Q: What does DFT (PBEsol) give for neutral antimony on the nickel site (Sb_{Ni}) in half-Heusler LuNiSb (F-43m) (24-atom cell) (remark: doubtful)?
A: The net spin magnetisation per cell is 0.287 Bohr magnetons and the maximum spin magnetic moment on a single atom is 0.024 Bohr magnetons.

Q: What does TPSS give for a (11-20) slab of hexagonal CaAgAs (P63/mmc) (11.1 Å film) (remark: doubtful: it includes the strain energy of another functional's geometry)?
A: The specific surface energy is 0.8 J/m2.

Task: estimate the HSE06@PBE result for a sheet of HSnPO3 (Cc) (1 layer).
Answer: electron affinity (EA) 1.7 eV

Q: What does revPBE give for a (111) slab of cubic potassium hexachloromolybdate(IV) (Fm-3m) (11.2 Å film)?
A: The work function φ is 5.0 eV.